Computed values

CHCHCCCH* → CHCCCH* + CH* on Si-terminated IrSi(011) (b < a < c) by harmonic transition-state theory on rev-vdW-DF2 (remark: this method missed its lab check on barriers) → 200 °C forward rate constant, log10(k/s⁻¹) -5.2, 300 °C forward rate constant, log10(k/s⁻¹) -2.0, 400 °C forward rate constant, log10(k/s⁻¹) 0.1, log10 of the reverse rate constant in s⁻¹ at 300 °C, per site at unit coverages 10.0
one Na atom on free-standing single-layer trigonal-prismatic (1H) MoS2 with one top-face S vacancy, at 4% biaxial tensile strain, transition state for permeation through the layer by r2SCAN+rVV10 → energy required to deform the sheet 3.75 eV
4H-silicon carbide, N_C–v_C, 4H polytype, charge 0, spin 1/2, on the hexagonal site of C and the quasi-cubic site of C, about Cs symmetry, nucleus: Si with 4 C at 1.88 to 1.91 Å, 3.11 Å from the atom with the most spin, mean of 2 alike by PBEsol on HSE06 geometries (remark: the isotropic part lacks core polarization) → ²⁹Si isotropic hyperfine coupling constant -10.9 MHz, anisotropic part b of the silicon-29 hyperfine interaction (where A∥ = a + 2b) -0.93 MHz
Si27C18O45H54 supercell representing low-k OSG (SiCOH) with 2 terminal methyls per 3 Si, reaction Si-O + HF → Si-F + H-O of one molecule with one Si-O bond, at one 1.64 Å bond picked for a low product, with the attacked Si bonded to 3 O and 1 C, and the leaving O to 2 Si at an angle of 134° to the bond, in the product by r2SCAN+rVV10 (remark: the glass is a bond-switching model) → internuclear distance r between the attacked silicon and the leaving oxygen 3.52 Å, internuclear distance r between the attacked silicon and the fluorine of the attacking molecule 1.62 Å, distance between the F of the molecule and the transferred H 1.94 Å, internuclear distance r from the migrating H to the leaving-group O 0.97 Å
amorphous ternary oxide containing indium and zinc in a mole ratio of 1 to 1, O atom (bonded to 3 In and 1 Zn at 1.96 to 2.34 Å), defect-free, melt-quenched sample 4 by r2SCAN with semicore states (remark: such values missed their lab check; a learned potential made the glass) → ¹⁷O QCC (C_Q) 2.87 MHz
adsorbed AlH3Cl on Mo(110) by rev-vdW-DF2 (remark: a bond is so stretched that an adsorbate may be little more than its pieces; some starts fell apart, so it may be short-lived) → net adsorbate charge (Bader partitioning of the electron density) -0.66 e, work function shift on adsorption at 1 adsorbate per 1.12 nm² 0.47 eV, ω_max of the adsorbate (harmonic) 1472 cm^-1
adsorbed Nb cluster of size n = 3 on Ru(0001), lowest-energy geometry found, no chemical reaction with the support by PBEsol (remark: the same calculation in r2SCAN+rVV10 missed its lab check; the program warned about an electronic state) → binding energy per atom relative to free atoms (positive = bound) 7.58 eV
monoclinic IGZO in No. 10, Al_Zn–v_O, cation-ordered model, O sublattice site surrounded by 2 Ga + 2 Zn at 2.03 Å on average, spin moment 1 μB at charge +2 and 0 μB at charge +1, higher-energy local minimum at charge +2 by DD-r2SCAN (remark: one charge is never the lowest (negative U); the pair isn't bound at some charges; such values missed their lab check) → energy released on relaxing charge state +2 from the equilibrium geometry of charge state +1 to its own 1.37 eV, Huang–Rhys factor for lattice relaxation after the charge-state change +1 → +2, evaluated in charge state +2 64, energy of the effective phonon mode at charge +2, 1D configuration coordinate for the +2/+1 transition 18 meV, energy released on relaxing charge state +1 from the equilibrium geometry of charge state +2 to its own 1.23 eV, Huang–Rhys factor for lattice relaxation after the charge-state change +2 → +1, evaluated in charge state +1 53, energy of the effective phonon mode at charge +1, 1D configuration coordinate for the +2/+1 transition 20 meV
interstitial H in amorphous In-Ga-Zn oxide (In:Ga:Zn = 2:1:2) by DD-PBE0 (remark: a learned potential made the glass; not checked against measurements; some of its traps are shallow in r2SCAN, and may ionise in a larger cell) → standard deviation over sites of the Fermi level at which charge states +1 and -1 have equal formation energy 0.25 eV, standard deviation of the (+1/-1) charge transition level over sites, after any downhill hop in each charge state 0.23 eV
wurtzite GaN with Ca on 16.7% of the cation sites and Si on 16.7% of the cation sites, (0001) film at -2% biaxial strain, one quasi-random Ga32Ca8Si8N48 cell, single domain by PBEsol (remark: not checked against measurements) → elastic stiffness constant C11 290 GPa, elastic stiffness constant C12 138 GPa, elastic stiffness constant C13 101 GPa, elastic stiffness constant C33 301 GPa, elastic stiffness constant C44 65 GPa
neutral As atom interacting with a neutral Zr atom in vacuum, spin treatment: unrestricted, state: lowest found by scalar-relativistic r2SCAN → ⟨S²⟩ at 0.7 Å 0.75, ⟨S²⟩ at 0.8 Å 0.75, ⟨S²⟩ at 0.9 Å 0.75, ⟨S²⟩ at 1 Å 0.75, ⟨S²⟩ at 1.1 Å 3.76, ⟨S²⟩ at 1.2 Å 3.76
clean W(110), N atom (in NH; bonded to H, and to 3 W of the surface) of reacted NH2 (split into NH (on W) and H (on W)), surface coverage 0.88 nm⁻² by r2SCAN ΔSCF on r2SCAN+rVV10 geometries (remark: its lab check passed, but had no case like this; other products may be lower) → binding energy Eb of the nitrogen 1s level with respect to the Fermi energy after calibration to one experimental line 397.44 eV
clean (100) surface of TiN, reaction Ta(NMe2)5 → Ta(NMe2)4* + NMe2* (Ta(NMe2)5 = pentakis(dimethylamido)tantalum), surface cell area 1.16 nm² by r2SCAN+rVV10 (remark: not checked against measurements) → annealed-surface reaction energy, separated reactants to adsorbed products -1.79 eV
single Sn adatom on a free-standing pristine 1H-MoSe2 monolayer by rev-vdW-DF2 on r2SCAN+rVV10 geometries (remark: the same calculation in r2SCAN+rVV10 missed its lab check) → E_ads at the most favorable site, referenced to the isolated atom, positive for binding 1.11 eV, ΔETS for atom permeation, referenced to the gas-phase atom 3.13 eV
interstitial C atom at the asymmetric Σ75 interface joining (3 -4 0) and (2 -11 10) faces of fcc Cu grains, 52.2° misorientation, rank 3 among 70 sites, lowest MLIP energy first, solute density 1.04 nm⁻² by PBEsol (remark: not checked against measurements; may depend on the cell's size) → ΔE_seg (reference: solute at its most stable site in bulk Cu, negative = favourable) -0.83 eV
zinc-blende InP in F-43m, interstitial Al, charge +3, no free-carrier scattering by HSE06 (partly with r2SCAN force constants) + T-matrix and Boltzmann transport (remark: the same calculation in r2SCAN missed its lab check on dopants that give free carriers; the defect's scattering is probably a little low) → defect concentration nd that lowers κL by 10% at 300 K 2e+18 cm⁻³, defect concentration nd that lowers κL by 50% at 300 K 3.1e+19 cm⁻³
amorphous HfO2 with 6.7 OH groups/nm², C atom (bonded to 3 H and C) of intact adsorbed BuNH2, surface coverage 0.84 nm⁻² by HSE06 ΔSCF on r2SCAN+rVV10 geometries (remark: its lab check passed, but had no case like this; one small patch, and a learned potential made the glass) → binding energy Eb of the carbon 1s level with respect to the vacuum level of the surface without adsorbates (calibrated to one measured line) 289.88 eV
neutral B atom interacting with a neutral Ni atom in vacuum, most stable electronic state found, E = 0 for the dissociated atoms by scalar-relativistic ωB97M-V (remark: not checked against measurements) → interaction energy ΔE_int at 1.4 Å -1.542 eV
polar orthorhombic (Pca2_1) HfO2, La on 12.5% of cation sites, Ti on 6.25% of cation sites, compensating O vacancies on 3.12% of O sites, at zero stress, one Hf26La4Ti2O62 SQS realization, spatially uniform switching, roles of polar and spacer layers exchanged by PBEsol (remark: not checked against measurements; the polar phase is strongly distorted; probably an upper bound) → ferroelectric switching barrier 25.5 meV per formula unit
tetragonal TiAlN2 in No. 141, H_i, most stable site, H next to 2 Ti and 4 N and 2 Al by r²SCAN → shortest H-Ti interatomic distance 1.65 Å, shortest H-N interatomic distance 1.90 Å, shortest H-Al interatomic distance 1.96 Å, distance from H to the nearest ideal Ti lattice site 1.70 Å
the gas-phase dissociative ionization e⁻ + Co(SiH3)(CO)2 → Co(SiH3)(CO) + CO⁺ + 2 e⁻ by ωB97M-V//ωB97X-D3(BJ) (remark: not checked against measurements; a ground state's spin is unsure) → thermochemical threshold Eth(0 K) 14.99 eV
L12 Ni3Ge in Pm-3m, r2SCAN structure by HSE06 → mean Fermi velocity vF 2.30 ×10⁵ m/s
α-quartz SiO2 in P3221, Ge migration by the interstitial mechanism, path: the lowest for long-range travel along one line, charge +2 by r²SCAN (remark: not checked against measurements) → lowest principal value of the elastic dipole difference, saddle point minus orientation-averaged ground state (positive = expansive) -3.7 eV, intermediate principal value of the saddle-point elastic dipole tensor relative to the orientation-averaged ground state (positive = expansive) -0.1 eV, maximum eigenvalue of the elastic dipole difference P_saddle − ⟨Pgs⟩, with ⟨ ⟩ the average over orientations (positive = expansive) 3.1 eV
amorphous Al2O3 with 7.2 OH/nm², reaction [C6H6N]* + Mo(C6H6)2 → [C6H6N]Mo(C6H6)* + C6H6 at a full inhibitor layer of aniline (bound by aniline + OH* → C6H6N* + H2O; 4.5 per nm²), less one molecule per cell,, surface cell area 1.11 nm² by rev-vdW-DF2//r2SCAN+rVV10 (remark: not checked against measurements; a structure isn't fully relaxed; one patch of a glass that a learned potential made; the slab has a lower form) → overall energy change of reaction from isolated reactants to isolated products 1.20 eV